Calculated properties

PBEsol predicts that Nb4Mo3Ni2 [P-3m1] has a density of states within about 0.2 eV of the Fermi level of 1.109 states/eV per atom.
WC predicts that TiPt2Al [P4/mmm] (-3% biaxial strain parallel to (001)) has a density of states within about 0.2 eV of the Fermi level of 0.520 states/eV per atom and a mean Fermi velocity of 4.478 10⁵ m/s.
PBEsol gives FeAl2B2 [P4/mbm] a density of states within about 0.2 eV of the Fermi level of 0.380 states/eV per atom, a spin polarisation near the Fermi level of 7.82 %, a shear modulus (Hill average) of 134.6 GPa, a Young's modulus (Hill average) of 331.8 GPa, an elastic constant C11 of 461.2 GPa and an elastic constant C12 of 102.4 GPa.
HSE06 predicts that CoNi4Al5 [P3m1] has a density of states within about 0.2 eV of the Fermi level of 0.305 states/eV per atom, a spin polarisation near the Fermi level of -17.42 % and a largest spin moment on one atom of 1.818 μB.